Within DFT (PBEsol), Ba3Fe2SnO9 in P4/mmm is found to have a near-Fermi-level density of states (DOS, window half-width ≈ 0.4 eV) of 0.218 states/eV per atom, a spin polarization around the Fermi energy of -20.73 % and a largest single-site spin moment (m_max) of 2.868 Bohr magnetons.
Cd_Zn^× (site 1 of 5) in Cd2Zn5S6Se in R3m, #160 (42-atom host supercell, chemical potentials taken from the elemental phases) was studied in PET-OMat-S (machine-learned potential), where its energy of formation equals 0.34 eV.
MgGeP2 in Fdd2, #43 was studied in hybrid DFT (HSE06), where its a equals 8.136 Å, its b lattice parameter equals 8.138 Å, its lattice constant c equals 10.61 Å, its crystallographic density D_x equals 3.006 g/cm³, its average distance from each atom to its closest neighbor equals 2.380 Å and its average bond length from Mg to its 4 closest atoms equals 2.537 Å. Experiment gives MgGeP2 (sphalerite, F-43m) a density of 2.92 g/cm³ (298 K, X-ray).
Within DFT (r2SCAN), F_O (4-fold site) in KCrS2O8 in P-3, #147 (substitution level 1/24) is found to have an a of 4.858 Å, a lattice constant c of 7.870 Å, an average nearest-neighbor distance at the doped site of 1.608 Å and a per-atom volume change ΔV/V_0 of 1.800 %.
Within optB86b-vdW, P_Se (site 1 of 7) in W3ReSe7Te in Pm, #6 (dopant: P, 14.3%) (remark: doubtful: the average over energy may be far from the value at the Fermi level itself, and can even change the other way) is found to have a near-Fermi-level density of states (DOS, window half-width ≈ 0.4 eV) of 0.087 states/eV per atom.
Within r²SCAN+SOC, a neutral Au vacancy (site 4 of 4) in La3Au8Al3 in P-1 (28-atom cell) is found to have a near-Fermi-level density of states (DOS, window half-width ≈ 0.4 eV) of 0.501 states/eV per atom.
Within sX-LDA, AgIBr2 (100) in C2/m, #12 (thickness t = 3.7 Å) is found to have an ionization energy of 6.42 eV.
Mg_Be^× (site 1 of 2) in Mg2BeCdS4 in R3m, #160 (64-atom host supercell) was studied in DD-r²SCANH, where its calculated largest spacing between adjacent energy levels near the Fermi level equals 4.038 eV and its calculated energy gap between occupied and unoccupied states equals 4.038 eV.
Within DFT (r2SCAN), MgGa3 in I4/mmm, #139 is found to have a near-Fermi-level density of states (DOS, window half-width ≈ 0.4 eV) of 0.334 states/eV per atom.
Cd_Al (site 2 of 2) in InAl2B2As5 in Cm, #8 (substitution level 1/6) was studied in SOGGA, where its substitutional energy equals 1.19 eV.
Within MS-PBEl, Ba6IrPt2 in R-3 is found to have a near-Fermi-level density of states (DOS, window half-width ≈ 0.4 eV) of 0.649 states/eV per atom.
Within PET-MAD-S 1.6+D3(BJ) (machine-learned potential), a sheet of ZrSn2S2Se4 in Cm (1 layer) is found to have a cleavage energy E_cl of 0.32 J/m^2.
Ba substituting for Sr in SrY2O4 in Cmcm (1 in 4) was studied in DFT (r2SCAN), where its a equals 3.382 Å, its b lattice parameter equals 11.19 Å, its lattice constant c equals 11.18 Å, its average nearest-neighbor distance at the 6-coordinate dopant site equals 2.684 Å and its per-atom volume change ΔV/V_0 equals 1.657 %.
A neutral H interstitial in H2HgNCl in Pmma (40-atom cell) was studied in HISS, where its calculated largest spacing between adjacent energy levels near the Fermi level equals 1.994 eV, its calculated energy gap between occupied and unoccupied states equals 1.337 eV, its total spin magnetic moment of the cell equals 1 Bohr magnetons and its largest single-site spin moment (m_max) equals 0.213 Bohr magnetons.
A (111) film of EuPd3 (approximately 7 Å thick, with Sc on the outermost Eu sites) was studied in DFT (PBEsol), where its net magnetization equals 0.53 μB/atom.
The (10-10) surface of Tl2ZrF6 in P-3m1 (21.0 Å film) was studied in vdW-DF3-opt2 (remark: doubtful: it includes the strain energy of another functional's geometry), where its surface energy σ equals 0.23 J/m^2.
Within DFT (PBEsol), a neutral Cu vacancy (next to 8 Pt and 4 Ru) in RuPt4Cu2Al in P4/mmm (32-atom cell, from the pure elements) is found to have an energy of formation of 1.54 eV.
Within DFT (r2SCAN), a rubidium dopant on a potassium site (site 1 of 2) in triclinic K₂GeSe₃ in P1̄, No. 2 (substitution level 1/12) is found to have a calculated largest spacing between adjacent energy levels near the Fermi level of 2.059 eV and a calculated energy gap between occupied and unoccupied states of 2.059 eV.
Within r²SCAN+D3(BJ), a sheet of HgGaTeI in P3m1 (1 layer) is found to have a cleavage energy E_cl of 0.24 J/m^2.
Within DFT (PBEsol), S_W^× in Ta2WMoS8 in P3m1, #156 (48-atom host supercell) is found to have a near-Fermi-level density of states (DOS, window half-width ≈ 0.4 eV) of 0.415 states/eV per atom.
Within hybrid DFT (HSE06), V_Fe^× in FePt6Cu in Fm-3m, #225 (32-atom host supercell) (remark: not the ground state; doubtful) is found to have a total spin magnetic moment of the cell of 14.99 Bohr magnetons.
Within DFT-LDA, Cr2InCl6 (11-20) in P-31m, #162 (thickness t = 6.2 Å) is found to have a net magnetization of 0.78 μB/atom.
Within DFT (r2SCAN), V_O^× (site 2 of 4) in willemite-type Zn2GeO4 (42-atom host supercell, chemical potentials taken from the elemental phases) is found to have an energy of formation of 4.08 eV.
Within r²SCAN-L, a neutral Ni vacancy in TiNi4Au in F-43m (24-atom cell) is found to have a near-Fermi-level density of states (DOS, window half-width ≈ 0.4 eV) of 0.874 states/eV per atom.